Computed values

DFT (PBE) run on Ti₂N₂O (Cc, #9), -3.6% (001) biaxial strain finished: longest distance from N to its first shell of neighbours = 2.292 Å, strain normal to the (001) plane = 3.146 %
DFT (PBE) run on SnSrTa₂O₆ (P4/mmm, #123) finished: density of states within about 0.2 eV of the Fermi level = 0.400 states/eV per atom
r2SCAN meta-GGA run on MoReS₄, nanosheet, in-plane strain: +1.6%, biaxial finished: work function = 4.45 eV
DFT (PBE) run on ordered Zr₀.₅Ti₀.₅N (P4/mmm, #123) finished: density of states within about 0.2 eV of the Fermi level = 0.435 states/eV per atom, mean Fermi velocity = 6.998 10⁵ m/s, Drude plasma energy (mean over directions) = 7.573 eV, Drude plasma energy (in the basal plane) = 7.552 eV, Drude plasma energy (along c) = 7.615 eV, resistivity times mean free path, ρλ (mean over directions) = 6.512 10⁻¹⁶ Ω m²
DFT (PBE) run on Ba₂PbSn₃O₉ (P4/mmm, #123), uniaxially strained by +2% along [100] finished: energy relative to the unstrained cell = 3.372 meV/atom, uniaxial stress, positive in tension = 3.851 GPa
rev-vdW-DF2 run on ordered In₂Se₀.₅S₀.₅ (P3m1, #156) finished: density of states within about 0.4 eV of the Fermi level = 0.285 states/eV per atom
rev-vdW-DF2 run on Ca₃SnI₈ (P3m1, #156), -0.5% (0001) biaxial strain finished: mean electron effective mass = 0.41 electron masses
HSE06 hybrid DFT run on Mg2PBr, sheet (remark: doubtful) finished: ionization potential = 4.85 eV
PET-OMat-S (machine-learned potential) run on SnPb₃C₂Ge₂ (P3m1, #156) finished: volume = 25.3 Å³ per atom
MACE-MPA-0 (machine-learned potential) run on ordered RbBr₀.₇₅Cl₀.₂₅ (Im-3m, #229) finished: lowest optical phonon at the zone centre (negative if imaginary) = 26.99 cm⁻¹
DFT (PBE) run on TaVS₅ (I4mm, #107) finished: density of states within about 0.2 eV of the Fermi level = 0.598 states/eV per atom
TPSS run on LuWAs₃ (R-3c, #167) finished: density of states within about 0.2 eV of the Fermi level = 0.607 states/eV per atom